First-principles data

Calculations on the band of the C-C stretch of CH bonded to two C and Hf (the lower in wavenumber of 2 such; one mode per cell) at the reacting site after the step O-H* + Hf(MeCp)2Me(OMe) → O-Hf(MeCp)Me(OMe)* + MeCpH on (101) surface of α-cristobalite SiO2 with 4.9 Q³ silanols/nm² (cell area 1.6 nm²) with r²SCAN+rVV10 (remark: the product may have lower forms) yield an average length of the bonds undergoing the stretching vibration of 1.418 Å and a longitudinal Cartesian force constant between the bonded atoms of 28.1 eV/Å².